r²SCAN predicts that ZrNi2Si2 (space group I4/mmm) has a formation energy from the elements of -0.8 eV atom⁻¹.
HSE gives Mg2VAs3 (space group Cmc2_1) a theoretical bandgap of 0.7 eV.